Simulation summary

gaseous Si(N(CH3)2)3(OCHO); ωB97X-D3(BJ); dipole moment: 2.03 D
gaseous Gd(bipy)(hfac)3, from the crystal with space group P-1, 4 formula units per primitive cell, hypothetical packing copied from the Tb analogue, an ordered model of a disordered crystal; rev-vdW-DF2; dipole moment: 10.62 D; mean Gd-O bond length: 2.350 Å; mean Gd-N bond length: 2.542 Å
gaseous YCl2I; ωB97X-D3(BJ); dipole moment: 0.11 D
gaseous TaH3Br2; ωB97X-D3(BJ); dipole moment: 1.37 D
gaseous Pt(MeCp)(OH)3; ωB97X-D3(BJ); dipole moment: 5.49 D
gaseous Ir(CH2CHCH2)(NH2)2(CO)3; ωB97X-D3(BJ); dipole moment: 3.05 D
gaseous WF2I4; ωB97X-D3(BJ); dipole moment: 1.29 D
gaseous WBr4I; ωB97X-D3(BJ); dipole moment: 0.08 D
gaseous Cu(hfac)(cod), cod: 1,5-cyclooctadiene, hfac: hexafluoroacetylacetonate; ωB97X-D3(BJ); dipole moment: 5.46 D
gaseous W(NH2)4Cl2; ωB97X-D3(BJ); dipole moment: 6.18 D
gaseous Os(C5Me5)H5, derived from the crystal (space group P21212, 4 formula units per primitive cell); rev-vdW-DF2; dipole moment: 4.07 D; lowest harmonic wavenumber: 9 cm-1; mean Os-C bond length: 2.263 Å
gaseous SiBr3F; ωB97X-D3(BJ); dipole moment: 0.64 D
gaseous Te(OH)(OtBu), name: (tert-butoxo)(hydroxo)tellurium; ωB97M-V without VV10//ωB97X-D3(BJ); dipole moment: 0.65 D
gaseous quartet RhH2F4; ωB97X-D3(BJ) (remark: a species has a lower, rearranged form; a species is a high-lying quartet, not what would really form); dipole moment: 0.02 D
gaseous La(OH)(OiPr)2, name: hydroxodiisopropoxolanthanum; ωB97M-V without VV10//ωB97X-D3(BJ); dipole moment: 2.44 D
gaseous ZnC14H28N2S4, the monomer of Zn2(C7H14NS2)4 (C7H14NS2 has SMILES CCCCN(CC)C(=S)[S-]), from the crystal with space group Pbca, 4 formula units per primitive cell, an ordered model of a disordered crystal; rev-vdW-DF2; dipole moment: 0.32 D
gaseous Sc(C12H19N2)3 (C12H19N2 has SMILES CC(C)N=C(C#CC1CC1)[N-]C(C)C), from the crystal with space group P-1, 2 formula units per primitive cell, hypothetical packing copied from the Ho analogue, an ordered model of a disordered crystal; rev-vdW-DF2; dipole moment: 1.46 D; mean Sc-N bond length: 2.214 Å
gaseous MoH2(EtCp)Cl; ωB97X-D3(BJ); dipole moment: 3.87 D
gaseous MoH2(EtCp)I; ωB97X-D3(BJ); dipole moment: 3.93 D
gaseous SiH2IN(C(CH3)(NCH3))(CH3); ωB97X-D3(BJ); dipole moment: 7.63 D
gaseous GeH2ClGeCl3; ωB97X-D3(BJ); dipole moment: 2.39 D
gaseous GeH3NHC(CH3)3; ωB97X-D3(BJ); dipole moment: 0.96 D
gaseous PtH(GeH3)Cl2(CO)2; ωB97X-D3(BJ); dipole moment: 5.00 D
gaseous IrH(GeH3)(acac)(CO)2, acac: acetylacetonate; ωB97X-D3(BJ); dipole moment: 3.20 D